Calculated properties

- GeSi11 (P3m1, no. 156): r2SCAN meta-GGA energy of formation 0.02 eV per atom
- BeB2C2 (Pnnm): DFT (PBEsol) energy of formation 0.02 eV per atom
- PtPd2Al (P4/mmm, no. 123): DFT (PBEsol) energy of formation -0.66 eV per atom
- Zr3Te2S2Se2 (Cm, no. 8): vdW-DF-cx (remark: doubtful: it includes the strain energy of another functional's geometry) energy of formation -1.31 eV per atom
- NaBiTe2 (R3m, no. 160): DFT (PBEsol) energy of formation -0.50 eV per atom
- SnZnTe2 (P3m1, no. 156): DFT-LDA energy of formation -0.18 eV per atom
- CaZrCo2 (P4/mmm, no. 123): PET-OMat-S (machine-learned potential) energy of formation -0.06 eV per atom
- Mg3PtZn3Ge2 (P-62m, no. 189): r2SCAN meta-GGA energy of formation -0.33 eV per atom
- BaCaCO3F2 (P63/mmc, no. 194): r2SCAN meta-GGA energy of formation -3.10 eV per atom
- VCo3S4 (P-43m, no. 215): DFT-LDA energy of formation -0.71 eV per atom
- Rb2PdHg2Cl8 (C2/m, no. 12): WC energy of formation -1.18 eV per atom
- Ga2Te2Se (Cm, no. 8): PET-OMAD-S+D3(BJ) (machine-learned potential) energy of formation -0.25 eV per atom
- Rb3NbO4 (I4/mmm, no. 139): DFT-LDA (remark: doubtful: it includes the strain energy of another functional's geometry) energy of formation -1.86 eV per atom
- ordered In0.5Ga0.5P0.5As0.5 (Pmm2, no. 25): r2SCAN meta-GGA energy of formation -0.40 eV per atom
- Sc3HfAl8 (P3m1): r2SCAN meta-GGA energy of formation -0.53 eV per atom
- Hf2SnSb3 (P-4m2, no. 115): DFT (PBEsol) energy of formation -0.43 eV per atom
- CaPdRuSi2 (I-4m2, no. 119): RPA@r2SCAN energy of formation -0.71 eV per atom
- La3Mg2Ga (P-3m1): PET-MAD-S 1.6 (machine-learned potential) energy of formation -0.30 eV per atom
- K2In2As2O (C2/m, no. 12): HSE06 hybrid DFT energy of formation -0.81 eV per atom
- MgBeHg2S4 (I-42m, no. 121): DFT (PBEsol) energy of formation -0.70 eV per atom
- Mo2IrNi (P4/mmm, no. 123): BLYP energy of formation -0.16 eV per atom
- Bi3SbGe2O10 (P1, no. 1): r2SCAN+D3(BJ) (remark: doubtful: it includes the strain energy of another functional's geometry) energy of formation -1.56 eV per atom
- KAgPbF6 (P312): HSE06 hybrid DFT energy of formation -2.06 eV per atom
- IrSiGe (Pmn21, no. 31): SCAN (remark: doubtful: it includes the strain energy of another functional's geometry) energy of formation -0.39 eV per atom